Simulation summary

1. In-Ga-O in the amorphous phase (In:Ga at. ratio 2:1), In atom (bonded to 6 O; 2.57 Å from the defect) at interstitial H (charge -1; as a hydroxyl; nearest metals Ga at 2.4 Å, In at 2.6 Å, In at 2.6 Å, Ga at 2.8 Å and In at 2.9 Å): DFT (r2SCAN) (remark: such values missed their lab check, which had only other elements; a learned potential made the glass; metals trap two of the electrons, and in HSE06 such forms are almost never as stable as charge +1) quadrupole coupling C_Q of ¹¹⁵In -88 MHz, field-gradient asymmetry η 0.60
2. InGaZnO4 (amorphous, quench rate = 270 K/ps), In atom (bonded to 6 O; 2.92 Å from the defect) at interstitial H (charge -1; as a hydroxyl; nearest metals Zn at 2.6 Å, In at 2.7 Å, In at 2.7 Å, In at 2.7 Å and In at 2.9 Å): HSE06 on r2SCAN geometries (remark: such values missed their lab check, which had only other elements; a learned potential made the glass; it may ionize in a larger cell; metals trap two of the electrons, and in HSE06 such forms are almost never as stable as charge +1; the sign means little, as η is near 1) quadrupole coupling C_Q of ¹¹⁵In 290 MHz